Calculated properties

CuAl$_{3}$ in #139 / DFT-PBE / mean atomic volume 15 Å3/atom
Cd$_{4}$SeTe$_{3}$ in #156, (0001) biaxial strain, ε = -2% / bond-order (force field) / mean atomic volume 32 Å3/atom